Simulation summary

At the rev-vdW-DF2 on r2SCAN+rVV10 geometries level, the reaction Si-N + H2 → Si-H + H-N of one molecule with one Si-N bond in non-crystalline Si4O5N2 (one representative 1.73 Å bond, attacked Si coordinated by 2 O and 2 N, leaving N by 3 Si at 131° and 131° to that bond) (remark: not checked against measurements; a learned potential made the glass) shows an energy of the molecule beside the bond before it reacts (relative to the free gas and the empty glass) of -0.10 eV. According to rev-vdW-DF2 on r2SCAN+rVV10 geometries, the reaction Si-O + NH3 → Si-NH2 + H-O of one molecule with one Si-O bond in amorphous Y2Si2O7 (at one 1.67 Å bond picked as typical, with the attacked Si bonded to 4 O, and the leaving O to 2 Si at an angle of 123° to the bond) (remark: not checked against measurements; a learned potential made the glass; other bonds change too; the search is unsure in glasses with a metal) has an energy of the molecule beside the bond before it reacts (relative to the free gas and the empty glass) of 2.18 eV. According to PBE0-D3(BJ) on r2SCAN+rVV10 geometries, the reaction Si-O + CH3OH → Si-OCH3 + H-O of one molecule with one Si-O bond in Si32P4O74 supercell representing PSG with Si/P = 8 (scission of a representative 1.61 Å bond, with 4 O around the attacked silicon and 2 Si subtending 162° at the leaving oxygen) (remark: not checked against measurements; the glass is a bond-switching model) has an energy of the molecule beside the bond before it reacts (relative to the free gas and the empty glass) of -0.41 eV. At the rev-vdW-DF2 on r2SCAN+rVV10 geometries level, the reaction Ca-O + H2 → Ca-H + H-O of one molecule with one Ca-O bond in amorphous CaMgSi2O6 (at one 2.45 Å bond picked for a low product, with the attacked Ca bonded to 5 O, and the leaving O to 1 Si, 1 Mg and 1 Ca at angles of 98° and 137° to the bond) (remark: not checked against measurements; a learned potential made the glass; other bonds change too; the search is unsure in glasses with a metal) shows an energy of the molecule beside the bond before it reacts (relative to the free gas and the empty glass) of 0.34 eV.